{"compound": "HgCsGeSe3", "space_group": "C2/m, no. 12", "method": "r2SCAN+rVV10", "nearest neighbours (Ge–Se) [Å]": 2.31, "nearest neighbours (Hg–Se) [Å]": 2.52, "nearest neighbours (Cs–Se) [Å]": 3.50}
{"compound": "TiHf2N2", "space_group": "C2/m, no. 12", "method": "r2SCAN", "nearest neighbours (Ti–N) [Å]": 2.04, "nearest neighbours (Hf–N) [Å]": 2.19}
{"compound": "CaLaBiFeO6", "space_group": "Pc", "method": "r2SCAN+U", "nearest neighbours (Fe–O) [Å]": 2.01, "nearest neighbours (Bi–O) [Å]": 2.20, "nearest neighbours (Ca–O) [Å]": 2.36, "nearest neighbours (La–O) [Å]": 2.39}
{"compound": "PaNa2Br6", "space_group": "P42/mnm, no. 136", "method": "r2SCAN+rVV10", "nearest neighbours (Pa–Br) [Å]": 2.81, "nearest neighbours (Na–Br) [Å]": 2.91}
{"compound": "Fe2Cl3F", "space_group": "C2/m", "method": "r2SCAN+U+rVV10", "nearest neighbours (Fe–F) [Å]": 2.06, "nearest neighbours (Fe–Cl) [Å]": 2.44}
{"compound": "PuI2", "space_group": "P63mc, no. 186", "method": "r2SCAN+rVV10", "nearest neighbours (Pu–I) [Å]": 3.16}
{"compound": "NbSiAs", "space_group": "P4/nmm, no. 129", "method": "r2SCAN", "nearest neighbours (Si–Si) [Å]": 2.48, "nearest neighbours (Nb–Si) [Å]": 2.67, "nearest neighbours (Nb–As) [Å]": 2.69}
{"compound": "ottemannite Sn2S3", "space_group": "Pnma, no. 62", "method": "r2SCAN+rVV10", "nearest neighbours (Sn–S) [Å]": 2.51}
{"compound": "ordered Mg0.5Zn0.5Se", "space_group": "Pmn21, no. 31", "method": "r2SCAN+rVV10", "nearest neighbours (Zn–Se) [Å]": 2.45, "nearest neighbours (Mg–Se) [Å]": 2.54}
{"compound": "CaC2-type CeC2", "method": "r2SCAN", "nearest neighbours (C–C) [Å]": 1.30, "nearest neighbours (Ce–C) [Å]": 2.55}
{"compound": "OsNi3Pm2Ge4", "space_group": "P-4m2, no. 115", "method": "r2SCAN", "nearest neighbours (Ni–Ge) [Å]": 2.38, "nearest neighbours (Os–Ge) [Å]": 2.45, "nearest neighbours (Pm–Ni) [Å]": 3.13}
{"compound": "SbP2", "space_group": "C2/m, no. 12", "method": "r2SCAN+rVV10", "nearest neighbours (P–P) [Å]": 2.20, "nearest neighbours (Sb–P) [Å]": 2.59}
{"compound": "CaCu2O3", "space_group": "Pmmn", "method": "r2SCAN", "nearest neighbours (Cu–O) [Å]": 1.87, "nearest neighbours (Ca–O) [Å]": 2.23}
{"compound": "BiMnO(PO4)", "space_group": "P21/c", "method": "r2SCAN+U", "nearest neighbours (P–O) [Å]": 1.54, "nearest neighbours (Mn–O) [Å]": 2.10, "nearest neighbours (Bi–O) [Å]": 2.14}
{"compound": "ThCu2Si2", "space_group": "I4/mmm", "method": "r2SCAN", "nearest neighbours (Si–Si) [Å]": 2.39, "nearest neighbours (Cu–Si) [Å]": 2.40, "nearest neighbours (Th–Si) [Å]": 3.15}
{"compound": "Pt5Ni", "space_group": "Cmmm, no. 65", "method": "r2SCAN", "nearest neighbours (Ni–Pt) [Å]": 2.69, "nearest neighbours (Pt–Pt) [Å]": 2.70}